Simulation summary

HfSiO4 [I41/amd], La-for-Hf substitution paired with a F-for-O substitution, lowest-energy structure taken separately for each charge by r2SCAN (remark: not checked against measurements) → lowest eigenvalue of the elastic dipole tensor in charge state 0 (positive for lattice expansion) 23.8 eV, intermediate eigenvalue of the elastic dipole tensor in charge state 0 (positive for lattice expansion) 25.7 eV, largest principal value of the elastic dipole tensor in charge state 0 (positive for lattice expansion) 28.5 eV
clean Al(111) single-crystal surface, ordered monolayer of the alcohol C18H38O (R-OH → RO* + ½ H2, R = octadecyl), 4.15 × 10¹⁴ molecules/cm², 2 per cell by r2SCAN+rVV10 on rev-vdW-DF2 geometries (remark: not checked against measurements) → substrate work function before coating 4.15 eV